Computed values

At the the bands' velocities (r²SCAN, with PBEsol's spin-orbit correction) level, Ta2MoB2 (P4/mbm) shows an ωp (r2SCAN + SOC correction, if any) of 3.06 eV.
At the the bands' velocities (r²SCAN, with PBEsol's spin-orbit correction) level, HfVP (Pnma) shows an ωp (r2SCAN + SOC correction, if any) of 2.60 eV.
At the the bands' velocities (r²SCAN, with PBEsol's spin-orbit correction) level, Ti3WC4 (titanium tungsten carbide) (No. 166) shows an ωp (r2SCAN + SOC correction, if any) of 4.33 eV.
At the the bands' velocities (r²SCAN, with PBEsol's spin-orbit correction) level, Ti2Ir6B (titanium iridium boride) (No. 225) shows an ωp (r2SCAN + SOC correction, if any) of 4.19 eV.
At the the bands' velocities (r²SCAN, with PBEsol's spin-orbit correction) level, CaTh4As5 (calcium thorium arsenide) (No. 71) shows an ωp (r2SCAN + SOC correction, if any) of 3.73 eV.
At the the bands' velocities (r²SCAN, with PBEsol's spin-orbit correction) level, the Ta-Al compound TaAl2 (No. 62) shows an ωp (r2SCAN + SOC correction, if any) of 3.79 eV.
At the the bands' velocities (r²SCAN, with PBEsol's spin-orbit correction) level, Ba2PtGe3 (barium platinum germanide) (No. 191) (spin-orbit: if heavy) shows an ωp (r2SCAN + SOC correction, if any) of 2.28 eV.
According to the bands' velocities (r²SCAN, with PBEsol's spin-orbit correction), the Pd-Tl compound PdTl2 (No. 140) has an ωp (r2SCAN + SOC correction, if any) of 4.65 eV.
According to the bands' velocities (r²SCAN, with PBEsol's spin-orbit correction), ThNiSi2 (thorium nickel silicide) (No. 63) has an ωp (r2SCAN + SOC correction, if any) of 3.59 eV.
At the the bands' velocities (r²SCAN, with PBEsol's spin-orbit correction) level, Hf4BN3 (No. 221) shows an ωp (r2SCAN + SOC correction, if any) of 5.65 eV.
At the the bands' velocities (r²SCAN, with PBEsol's spin-orbit correction) level, the Ta-Mo compound Ta3Mo5 (No. 123) (spin-orbit: if heavy) shows an ωp (r2SCAN + SOC correction, if any) of 6.47 eV.
At the the bands' velocities (r²SCAN, with PBEsol's spin-orbit correction) level, the Pa-In compound PaIn (No. 187) shows an ωp (r2SCAN + SOC correction, if any) of 5.63 eV.